Computed values

ferroelectric o-phase (Pca21) HfO₂ (001) layer between two grounded Pt (110) contacts, 8 cation planes thick, fcc Pt strained to fit the film, abrupt single-domain model, polarization counted from cubic fluorite, polarized from bottom to top, with one O moved from the film's outermost layer into the electrode at the bottom interface, one per 79 Å², neutral cell
functional: r2SCAN+rVV10
remark: not checked against measurements; the electrode is strained by up to 6.2%; an electrode reconstructed; the defect may be spread over several sites
nearest Pt-to-vacancy distance (relaxed): 1.88 Å
nearest O-to-vacancy distance (relaxed): 2.41 Å
nearest Hf-to-vacancy distance (relaxed): 2.24 Å
distance of the migrated O to its nearest Pt in the relaxed structure: 2.00 Å